ωB97M-V//ωB97X-D3(BJ) gives gaseous WF5Cl (name: chloropentafluorotungsten) a Cl 3p contribution to the orbital from which the electron is removed in vertical ionisation of 86 %, a F 2p contribution to the orbital from which the electron is removed in vertical ionisation of 10 % and a hole-orbital RMS radius (vertical ionisation) of 1.4 angstrom.
ωB97M-V//ωB97X-D3(BJ) gives gaseous AsCl2(OEt) (name: dichloro(ethoxy)arsine) a Cl 3p contribution to the orbital from which the electron is removed in vertical ionisation of 52 %, an As 4p contribution to the orbital from which the electron is removed in vertical ionisation of 23 %, an As 4s contribution to the orbital from which the electron is removed in vertical ionisation of 15 %, an O 2p contribution to the orbital from which the electron is removed in vertical ionisation of 4 % and a hole-orbital RMS radius (vertical ionisation) of 2.0 angstrom.